First-principles data

Formula; Space group; Case; Functional; Remark; Result
germanium; No. 227; substitutional C on the Ge site at the (111) extrinsic stacking fault, charge 0, relative to its site in the bulk; PBEsol on rescaled r2SCAN geometries (VASP); not checked against measurements; "site energy at 1.2 Å from the fault center (cubic stacking) -0.003 eV; segregation energy in a hexagonally stacked layer 2.0 Å from the fault centre 0.025 eV; site energy at 5.3 Å from the fault center (cubic stacking) -0.011 eV"
silicon carbide; No. 186; one N atom in place of Si at a (4,4) stacking fault (quadruple Shockley type) on the (0001) plane, 4H polytype, Zhdanov numbers counted towards the Si face, charge +1, relative to its cubic site in the bulk on the polar fault's lower-energy side; PBEsol on rescaled r2SCAN geometries (VASP); "not checked against measurements; uncertain by about 0.01 eV from the potential step across the fault"; "segregation energy E_seg (negative if favourable) in locally hexagonal stacking, 0.9 Å from the fault centre on the anion-face side 0.186 eV; segregation energy in a cubic-stacked layer 1.6 Å from the fault centre towards the cation face 0.103 eV"
silicon; No. 194; interstitial Cu at the I3 (T2) stacking fault on (0001), charge +1, relative to its lowest site in the bulk; r2SCAN (VASP); not checked against measurements; "site energy ΔE for 6-fold Si coordination, 4.7 Å from the central plane of the planar defect 0.062 eV; site energy ΔE for 6-fold Si coordination, 12.6 Å from the central plane of the planar defect 0.217 eV; site energy ΔE for 2-fold Si coordination, 12.7 Å from the central plane of the planar defect 0.011 eV; site energy ΔE for 6-fold Si coordination, 12.7 Å from the central plane of the planar defect 0.072 eV; site energy ΔE for 2-fold Si coordination, 15.8 Å from the central plane of the planar defect 0.009 eV"